Computed values

r²SCAN gives a carbon-for-silicon substitution complexed with an aluminum-for-silicon substitution in α-quartz silicon(IV) oxide (in the q = -1 charge state) a net atomic charge from Bader analysis for one Si atom 4.4 Å from the center of the defect of 3.22 e.